Calculated properties

formula  system  method  Hirshfeld charge on the La atom [e]  Hirshfeld charge on each dimethylamido ligand [e]
gaseous La(NMe2)3  name: tris(dimethylamido)lanthanum  ωB97X-D3(BJ)  0.87  -0.29